When CsTlCl4 in I41/a is calculated with r2SCAN+rVV10, the atomic volume is 35.1 Å³ per atom. When LiBeF3 in P-421c is calculated with r2SCAN+rVV10 (remark: without LO-TO splitting), the highest phonon wavenumber at q = 0 (without LO–TO splitting) is 972 cm-1. When Bi2O2BrCl3 in P21/m is calculated with r2SCAN+rVV10, the theoretical direct band gap is 2.43 eV. When Li4Ni3Zn3 in P4/mmm is calculated with DFT (r2SCAN), the ΔH_f is -0.09 eV/atom. We ran r2SCAN+rVV10 with independent particles and HSE06's gap on Hg3AsSe4Br in P63mc and found that its independent-particle electronic dielectric constant is 8.09, its variation of the optical absorption onset with polarisation is 0.28 eV, its theoretical maximum solar cell efficiency for a film 500 nm thick is 15.7 % and its optical absorption coefficient α at 589 nm is 0.00 per μm. When SnNbO3F in Pna21 is calculated with r2SCAN+rVV10, the atomic volume is 14.1 Å³ per atom. When cubic HfMo2O8 in P213 is calculated with DFT (r2SCAN), the high-frequency dielectric constant ε_∞ is 3.48, the lowest zone-centre optical mode frequency is 43 cm-1 and the highest Γ-point phonon frequency including LO–TO splitting is 1022 cm-1. We ran hybrid DFT (HSE06) on In3SnPS3 in P3m1 and found that its theoretical bandgap energy is 1.09 eV.